1. orthorhombic W₃MoSe₄Te₄ (space group Pmm2), substitutional bismuth on the tellurium site (BiTe) (next to 1 Mo and 2 W), with 25% bismuth: PBE+D3(BJ) (remark: doubtful) net spin moment of the cell 0.084 μB, largest spin moment on one atom 0.033 μB
2. nevskite (bismuth monoselenide) (space group P3̄m1), neutral antisite bismuth on the selenium sublattice (BiSe) (site 3 of 3), supercell size: 36 atoms: PBE+D3(BJ) (remark: doubtful) net spin moment of the cell 0.456 μB, largest spin moment on one atom 0.035 μB